DFT results

We ran ωB97M-V//r²SCAN+rVV10 on the reaction O-H* + Hf(NMe2)4 → O-Hf(NMe2)3* + HNMe2 (Hf(NMe2)4 = tetrakis(dimethylamido)hafnium) on hydroxylated m-ZrO2(-111) with 4.5 × 10¹⁴ bridging OH/cm² (cell footprint 1.33 nm²) (remark: r2SCAN+rVV10 missed its lab check on barriers) and found that its TS energy relative to separated reactants is -2.64 eV.

When anatase TiO2:Zn,Ta (2 Zn and 4 Ta at Ti sites, 12-formula-unit cell) (lowest-energy configuration in the search, zero-stress geometry, symmetry P-1, a ≤ b along the parent anatase axes) is calculated with r²SCAN+rVV10 (remark: not checked against measurements), the a-axis length is 3.810 Å, the b lattice parameter is 3.811 Å, the length of lattice vector c is 9.902 Å, the V_cell/Z is 35.95 Å3 and the largest deviation of α, β or γ from 90° is 0.1 degrees.

When AlCl2 on Al-terminated Al3Ti(110) is calculated with rev-vdW-DF2, the net QTAIM charge on the adsorbate is -0.71 e, the Δφ on adsorption at 1.4 nm² per adsorbate is 0.31 eV and the maximum harmonic vibrational wavenumber of the adsorbate is 444 cm-1.

We ran r2SCAN on SiGe (space group F-43m) doped with 8.7×10²⁰ cm⁻³ Bi occupying 3.7% of the Si sublattice (ordered alloy supercell, periodic charge-neutral doping, pristine r2SCAN lattice constants, SOC not included) (remark: not checked against measurements) and found that its energy of the L valley above the CBM (undoped) is 0.421 eV and its Δ(EL − Ec) of the L conduction valley on doping is -0.017 eV.

When the reaction CCF2* → CCF* + F* on Ir(111) is calculated with harmonic transition-state theory on r²SCAN+rVV10//rev-vdW-DF2 (remark: the same calculation in rev-vdW-DF2 missed its lab check on barriers), the log10(kf/s⁻¹) at 200 °C is 3.7, the log10(kf/s⁻¹) at 300 °C is 5.3, the log10(kf/s⁻¹) at 400 °C is 6.5 and the log10 of the reverse rate constant in s⁻¹ at 300 °C, per site at unit coverages is 10.6.

We ran RPBE on r²SCAN geometries on the generalized stacking fault at half of the 1/6[11-2] displacement on (111) in a random fcc Au0.917In0.083 alloy (no segregation) (remark: not checked against measurements) and found that its GSF energy is 42.5 mJ/m².

We ran scalar-relativistic r²SCAN on an isolated system of one neutral boron atom and one neutral germanium atom (zero of energy at infinitely separated atoms, lowest electronic state obtained) (remark: not checked against measurements) and found that its interatomic potential at 0.1 Å is 11157.8 eV, its interatomic potential at 0.125 Å is 7734.4 eV, its interatomic potential at 0.15 Å is 5590.4 eV, its interatomic potential at 0.2 Å is 3171.8 eV, its interatomic potential at 0.25 Å is 1966.7 eV and its interatomic potential at 0.3 Å is 1313.4 eV.

We ran ωB97M-V//r²SCAN+rVV10 on the reaction H* + H* → H2(g) (recombinative desorption) at two bonded surface atoms (Ga-H and N-H) on otherwise clean GaN(11-20) (1.14 nm² cell) (remark: r2SCAN+rVV10 missed its lab check on barriers) and found that its activation energy Ea is 2.30 eV and its energy barrier of the reverse surface reaction, from adsorbed products is 1.17 eV.

We ran optB88-vdW//rev-vdW-DF2 on Hf/N-terminated HfN(100) with adsorbed NH2N (remark: the same calculation in rev-vdW-DF2 missed its lab check) and found that its formation energy relative to NH3(g) and H2(g) is 0.86 eV.

We ran ωB97M-V//ωB97X-D3(BJ) on dissociative electron capture by gaseous MoBr(CO)3 to give Mo(CO)3⁻ and atomic bromine (remark: not checked against measurements; unsure, as CCSD(T) disagrees) and found that its thermodynamic energy threshold E_thr at 0 K is 2.04 eV.

When the reaction AsH3(g) → AsH2* + H* (dissociative adsorption; AsH2 goes to the Ge atom and H to the Sn atom) at neighbouring atoms of two dimers in one row (bare Ge and bare Sn) on clean Ge(001) 2×1 (cell cross-section 2.56 nm² parallel to the surface) is calculated with HSE06-D3(BJ)//r²SCAN+rVV10 (remark: not checked against measurements), the product energy referenced to the separated reactants is -1.20 eV.

We ran optB86b-vdW on a three-layer MoSe2/WSe2/MoSe2 vdW heterostack with stacking order AbA-BcB-CbC (lowest layer first) (stacking written from the bottom layer up, anion sites capitalized, lattice mismatch fully accommodated by strain) (remark: not checked against measurements) and found that its Ev vs. top-surface vacuum level is -5.178 eV and its EC − E_vac,top is -4.126 eV.

We ran r²SCAN-D4//ωB97X-D3(BJ) on gaseous Mo(MeCp)(CO)2(NO) (name: dicarbonyl(methylcyclopentadienyl)(nitrosyl)molybdenum) (remark: not checked against measurements) and found that its vertical EA is 0.29 eV, its adiabatic EA is 0.93 eV and its vertical detachment energy of the anion is 1.52 eV.

We ran r²SCAN+rVV10 on Ga/1T-PtS2 monolayer with one upper-face S monovacancy (one Ga atom, no substrate) (at the site with the largest binding energy) (remark: a lower state that displaces an atom of the sheet isn't counted) and found that its height above the mid-plane of the sheet is 1.12 Å, its Ga Bader charge is 0.87 e, its atomic moment of gallium by Hirshfeld analysis is 0.08 μ_B, its total magnetic moment is 1 μ_B and its d_min(Ga–Pt) is 2.34 Å.

When the etch step *MoO2 + *Cl → MoO2Cl(g) (the Mo is an adatom, and takes Cl from the terrace) on (110) surface of molybdenum carrying 5.4 Cl per nm² on the terrace (simulation cell with a 1.12 nm² cross-section parallel to the surface) is calculated with r²SCAN+rVV10 (remark: not checked against measurements; the open-shell product is less sure), the ΔE_des of the volatile product from its most stable adsorbed configuration located is 5.33 eV.

When the (Ge(In)–N(O)) defect complex in bixbyite indium sesquioxide (Ia-3) (charge +3, spin 1/2, on the In site with 6 O at a mean 2.19 Å, about C1 symmetry, nucleus: N with 1 O at 1.35 Å and 1 Ge at 1.87 Å, part of the defect and with the most spin) is calculated with DD-PBE0 on HSE06 geometries (remark: the sign means little, as η is near 1), the e²Qq/h (¹⁴N) is -4.05 MHz.